crystal & symmetry & case & theory & remark & result & lab value \\
\hline
cubic cesium potassium antimonide & - & Na-for-Cs substitution (Na_Cs), substituted fraction x = 1/8 & DSH & - & calculated widest gap near the Fermi level 1.318 eV; calculated gap between filled and empty levels 1.318 eV & CsK2Sb (cubic, AlCu2Mn type, Fm-3m): band gap = 1.0 eV (p-type) \\
RuLaBa2O6 & P-1 & P-for-Ru substitution (P_Ru), substituted fraction x = 1/4 & PBE0 & not the ground state & calculated widest gap near the Fermi level 3.069 eV; calculated gap between filled and empty levels 3.069 eV; net spin moment of the cell 9 μB; largest spin moment on one atom 1.876 μB & - \\
SiGe & C2 & Sn-for-Ge substitution (Sn_Ge) (site 2 of 3), substituted fraction x = 1/15 & HSE06 & - & calculated widest gap near the Fermi level 1.002 eV; calculated gap between filled and empty levels 1.002 eV & Si0.5Ge0.5 (alloy, amorphous): optical gap = 1.45 eV (film, hydrogenated a-Si,Ge:H, about 50 at.% Ge, glow discharge, Tauc plot) \\
CrKCs2Br6 & Fm-3m & neutral Cs vacancy (V_Cs), calculated in a cell of 30 atoms & HSE06 & - & calculated widest gap near the Fermi level 3.022 eV; calculated gap between filled and empty levels 0.000 eV; net spin moment of the cell 10 μB; largest spin moment on one atom 2.969 μB & - \\
CaSrNF & R3m & Br-for-F substitution (Br_F), substituted fraction x = 1/13 & HISS & - & calculated widest gap near the Fermi level 3.290 eV; calculated gap between filled and empty levels 3.290 eV & - \\
NiSr4O6 & R-3c & - & r2SCANh & doubtful & calculated widest gap near the Fermi level 2.530 eV & - \\
YK2SbTe4 & P2/m & - & sX-LDA & - & calculated widest gap near the Fermi level 1.415 eV; calculated gap between filled and empty levels 1.415 eV & - \\
MgIn2Se4 & I-4 & - & HSE06 & - & calculated widest gap near the Fermi level 2.305 eV; calculated gap between filled and empty levels 2.305 eV & - \\